Simulation summary

DFT-HSE06 gives LaYH4 (P4/mmm) (superlattice with 1/1 periodicity) a formation energy of -0.76 eV atom⁻¹.
vdW-DF3-opt2 predicts that K2Ag2Cd2SeS3 (P1) (remark: doubtful: it includes the strain energy of another functional's geometry) has a formation energy of -0.71 eV atom⁻¹.
DFT-HSE06 predicts that CuZnGe (F-43m) has a formation energy of 0.04 eV atom⁻¹.
DFT-HSE06 predicts that Hf2TiGeC4 (P3m1) has a formation energy of -0.13 eV atom⁻¹.
DFT (LDA) predicts that SnGe3S3Te (Pm) (remark: doubtful: it includes the strain energy of another functional's geometry) has a formation energy of -0.26 eV atom⁻¹.
DFT-r2SCAN gives Pb2CdSnTe4 (R-3m) a formation energy of -0.42 eV atom⁻¹.
SevenNet-0 (machine-learned potential) gives pentacopper silicide (Cmmm) a formation energy of -0.05 eV atom⁻¹.
BLYP predicts that La6P2Se3S (C2) (remark: doubtful: it includes the strain energy of another functional's geometry) has a formation energy of -2.01 eV atom⁻¹.
DFT (LDA) predicts that Mg4CuSi (I422) has a formation energy of -0.10 eV atom⁻¹.
mBEEF gives Zn3SnTe4 (I-42m) (remark: doubtful: it includes the strain energy of another functional's geometry) a formation energy of -0.33 eV atom⁻¹.
MS1 gives NaLaHf2O6 (R3) a formation energy of -3.40 eV atom⁻¹.
PET-OMAD-S+D3(BJ) (machine-learned potential) gives tetraphosphorus pentasulfide (P2_1) a formation energy of -0.23 eV atom⁻¹. In experiments on it, the formation enthalpy is -72.8 kcal/mol (298 K).
DFT (LDA) gives W3Nb (Pm-3n) a formation energy of 0.18 eV atom⁻¹.
DFT-PBEsol predicts that AIS (P-4m2) has a formation energy of -0.43 eV atom⁻¹.
DFT-PBEsol predicts that Ag3VTe4 (P-43m) has a formation energy of -0.10 eV atom⁻¹.
DFT (LDA) predicts that Ca2TaNO3 (Cmcm) (remark: doubtful: it includes the strain energy of another functional's geometry) has a formation energy of -2.93 eV atom⁻¹.
DFT-PBEsol predicts that Ru4PtNi (Cmmm) has a formation energy of 0.05 eV atom⁻¹.
MACE-MPA-0 (machine-learned potential) gives ZrCu2Ge2 (I4/mmm) a formation energy of -0.31 eV atom⁻¹.
DFT-PBEsol predicts that In2Al3P2Sb3 (R3m) has a formation energy of -0.15 eV atom⁻¹.
optB88-vdW predicts that CaZnSn (P6_3/mmc) has a formation energy of -0.55 eV atom⁻¹.
OFR2 predicts that CaAg4Sb2 (R-3m) has a formation energy of -0.29 eV atom⁻¹.
DFT-PBEsol predicts that MgZn3S2Te2 (R3m) has a formation energy of -0.61 eV atom⁻¹.
DFT-PBEsol gives Ca3SbBr3 (Pm-3m) a formation energy of -1.80 eV atom⁻¹.
DFT (LDA) gives TiVAl2 (P4/mmm) a formation energy of -0.31 eV atom⁻¹.